DFT results

Mn3Pt (P-4m2), +1.6% uniaxial strain along [100], other dimensions held by SevenNet-0 (machine-learned potential) (remark: doubtful) -> E(ε) − E(0) 2.745 meV atom⁻¹, applied uniaxial stress (σ > 0 for tension) 4.069 GPa
monoclinic In₄N₃P (Cm), (001) plane strained biaxially by +0.8% by r2SCAN -> E(ε) − E(0) 1.116 meV atom⁻¹, mean biaxial stress (tension positive) 1.400 GPa
rock salt CdTe, (110) plane strained biaxially by -1.5% by MACE-MPA-0 (machine-learned potential) -> E(ε) − E(0) 2.937 meV atom⁻¹, mean biaxial stress (tension positive) -1.094 GPa
monoclinic RuAsSe (P2₁), (001) plane strained biaxially by +2% by r²SCAN-L -> E(ε) − E(0) 13.04 meV atom⁻¹, mean biaxial stress (tension positive) 5.740 GPa
RbAlP (C2/m), +0.8% uniaxial strain along [010] by PET-OMAD-S (machine-learned potential) -> E(ε) − E(0) 0.260 meV atom⁻¹, applied uniaxial stress (σ > 0 for tension) 0.443 GPa
tetragonal Fe₂USi₂ (I4/mmm), (001) plane strained biaxially by +2.25% by TM (remark: doubtful) -> E(ε) − E(0) 10.33 meV atom⁻¹, mean biaxial stress (tension positive) 6.627 GPa
Cs2U2O7 (C2/m), +0.75% biaxial strain in the (001) plane by PBEsol -> E(ε) − E(0) 1.313 meV atom⁻¹, mean biaxial stress (tension positive) 1.420 GPa
2H-ScCuO2 (P63/mmc), -0.75% uniaxial strain along [0001] by MACE-MPA-0 (machine-learned potential) -> E(ε) − E(0) 0.621 meV atom⁻¹, applied uniaxial stress (σ > 0 for tension) -2.043 GPa
rhombohedral NiPt₂Si₃ (R3m), (112̄0) plane strained biaxially by -3%, remaining dimensions unchanged by PET-MAD-S 1.6 (machine-learned potential) -> E(ε) − E(0) 32.19 meV atom⁻¹, mean biaxial stress (tension positive) -11.97 GPa
rhombohedral HgPtF₆ (R3̄), -0.8% uniaxial deformation along [0001] by PBEsol -> E(ε) − E(0) 0.094 meV atom⁻¹, applied uniaxial stress (σ > 0 for tension) -0.194 GPa
tetragonal ordered GeTe₀.₅Se₀.₅ (P4/mmm), -1% uniaxial deformation along [110] by LDA -> E(ε) − E(0) 1.598 meV atom⁻¹, applied uniaxial stress (σ > 0 for tension) -2.100 GPa
trigonal ZnCd₃SSe₃ (P3m1), +1.5% [11̄00] uniaxial strain, lateral dimensions fixed by MACE-MPA-0 (machine-learned potential) -> E(ε) − E(0) 1.122 meV atom⁻¹, applied uniaxial stress (σ > 0 for tension) 0.862 GPa
rhombohedral CaSrNaKI₆ (R3), -1% uniaxial deformation along [112̄0] by SevenNet-l3i5 (machine-learned potential) -> E(ε) − E(0) 0.144 meV atom⁻¹, applied uniaxial stress (σ > 0 for tension) -0.103 GPa
Sc4PtNi2Al (R-3m), -1.5% biaxial strain in the (0001) plane, other dimensions held by PET-OMAD-S (machine-learned potential) -> E(ε) − E(0) 6.249 meV atom⁻¹, mean biaxial stress (tension positive) -4.112 GPa
HP1-SiS2 (P21/c), +1.2% shear strain between [010] and [100] by PET-OMat-S+D3(BJ) (machine-learned potential) -> E(ε) − E(0) 0.100 meV atom⁻¹, shearing stress 0.128 GPa
cubic Ag (Fm3̄m), (111) plane strained biaxially by -1.5% by HSE06 (remark: doubtful: the k-mesh, or the interpolation on it, may be too coarse) -> E(ε) − E(0) 1.496 meV atom⁻¹, mean biaxial stress (tension positive) -1.641 GPa